First-principles data

## Ta$_5$Si$_3$ [Fmmm], Ga at the Si position (10-fold site), 1-in-12 replacement
optB88-vdW results
density of states within about 0.4 eV of the Fermi energy: 0.321 states/eV per atom

## Al$_4$SbAs$_2$P [P-42m]
PET-OMat-S+D3(BJ) (machine-learned potential) results
V/N: 24 Å3/atom

## WTiIr2O8 [Immm]
DFT (r2SCAN) results
enthalpy of formation: -1.8 eV per atom

## CrB-type NiB, (001) surface plane, 5.9 Å slab
SevenNet-0 (machine-learned potential) results
specific surface energy: 1.9 J/m2